Simulation summary

PBEsol predicts that Hg<sub>2</sub>Ti<sub>5</sub>C<sub>3</sub> (R-3m, No. 166) has a calculated energy gap of 0.00 eV. r²SCAN predicts that W<sub>7</sub>Nb (P4/mmm, No. 123) has a calculated energy gap of 0.00 eV.